First-principles data

| Formula | Space group | Case | experiment | Theory | Remark | Result |
|---|---|---|---|---|---|---|
| SrCa3O4 | Pm-3m | - | - | r²SCAN | - | total (electronic + ionic) dielectric constant 18.2 |
| trigonal Sc3Cu2Ga | P-3m1, trigonal | (11-20) surface | - | r²SCAN+rVV10 | - | surface formation energy 1.57 J/m² |
| NaCl-type indium monoantimonide | - | (210) surface | InSb (F-43m): work function = 4.77 eV (300 K, photoelectric emission) | r²SCAN+rVV10 | - | E_vac − EF 4.42 eV |
| rhombohedral NiPd | R-3m, rhombohedral | - | - | r²SCAN | - | average volume per atom 13.1 Å³/atom |
| Er2Ni2In | Cmmm | - | - | r²SCAN | 4f moments left out | total magnetic moment per atom 0.00 Bohr magnetons per atom |
| monoclinic Li2NiO3 | C2/m, monoclinic | - | - | r²SCAN | - | formation enthalpy -1.68 eV per atom |
| cubic Hf3SiO8 | P-43m, cubic | - | - | r²SCAN | - | ε∞ (r2SCAN) 4.41 |
| ullmannite-type BiIrSe | - | (100) surface | - | HSE06, as a correction to r²SCAN+rVV10 | about 0.3 eV less on a face of like energy | HSE06-calculated ionization energy (IE) 5.25 eV; hybrid-functional (HSE06) electron affinity at the most stable facet 3.89 eV |